Formula; Space group; Case; Functional; Remark; Result
MgGaAs; C2; (001) surface, 22.5 Å film; HSE06; doubtful: the cells may differ in a second way, such as a distortion that only some of them made, so their differences needn't come from the stated change; computed band gap 0.6 eV
SrBe2N2; I4/mcm; (100) surface, 5.6 Å film; r2SCAN; -; computed band gap 1.7 eV
TiPdZnAl; F-43m; -; LDA; -; density of states within about 0.4 eV of the Fermi level 0.660 states/eV per atom
MgCd2HgS4; I-42m; Br substituting for S, 1 in 16; vdW-DF3-opt1; doubtful: it includes the strain energy of another functional's geometry; substitution energy 0.4 eV
Ca5Bi3O12; P-62m; -; mBEEF; -; density of states within about 0.4 eV of the Fermi level 0.146 states/eV per atom
Ta3WSe8; Cm; sheet, 2 layers; r2SCAN; -; density of states within about 0.2 eV of the Fermi level 0.429 states/eV per atom
Sc2Rh5CuB2; P4/mbm; Ga_B defect, 1 of 8 replaced; r2SCAN; -; substitution energy 1.1 eV
wurtzite boron phosphide; P6_3mc; (10-10) facet, 16.5 Å thick layer; r2SCAN; -; ionization energy 5.0 eV
2H-molybdenum diselenide; P6_3/mmc; Ge_Mo defect, 1 of 8 replaced; optB88-vdW; doubtful: the moment doesn't fit the electron count, so bands are partly filled on this k-mesh; "net spin moment of the cell 1.059 μB; largest spin moment on one atom 0.212 μB"
Ta5Nb3C8; P4/mmm; Hf substituting for Ta (site 2 of 2), 1 in 10; PBEsol; -; substitution energy -0.8 eV
Mg2HgZnTe4; P3m1; neutral V_Mg defect (site 2 of 2), 32-site supercell, all Δμ = 0 relative to the elemental phases; PBEsol; -; defect formation energy 3.2 eV
Ca5Cu2Cd; Fmmm; La substituting for Ca (9-fold site), 1 in 20; PBEsol; -; substitution energy 0.2 eV